DFT results

Formula, Case, Theory, Remark, Surface energy γ (mean of both faces) [J/m²], ΔE vs. bulk monoclinic (P21/c) [meV per cation], Absolute value of the vacuum-level discontinuity across the film [eV]
"substrate-free ZrO2 film 2 cation layers thick, cut parallel to the (111) plane of the non-polar Pbcn crystal", "Miller indices referred to a 5.0 × 5.6 × 5.2 Å cell, clean surface", PBEsol on r²SCAN+rVV10 geometries, not checked against measurements; the Pbcn crystal isn't quite a minimum; it may have no barrier to the lower form; only metastable, 1.2, 1065.3, 0.00